Crystal & Space group & System & Functional & Remark & Result \\
\hline
O⁺ fragment ion production via e⁻ + PO(OH)2 → P(OH)2 + O⁺ + 2e⁻ in the gas phase & - & - & CCSD(T)//ωB97X-D3(BJ) & not checked against measurements & thermodynamic threshold energy at 0 K 18.89 eV \\
cubic Al & Fm-3m & Nb solute atom at an Al lattice site, coherent TB on (111),, relative to its site in the bulk & r2SCAN (VASP) & not checked against measurements; the reference site may not be converged & relative energy of the site with local hexagonal stacking at a distance of 0.0 Å from the middle of the fault -0.066 eV; E_seg (cubic stacking, 2.3 Å from the fault midplane) 0.105 eV; E_seg (cubic stacking, 4.6 Å from the fault midplane) 0.072 eV; E_seg (cubic stacking, 6.9 Å from the fault midplane) 0.078 eV \\